Calculated properties

Cr$_5$Ir intermetallic in P4/mmm (on the lattice of Co5Ir) was studied in HLE17, where its density of states within about 0.2 eV of the Fermi level equals 1.316 states/eV per atom.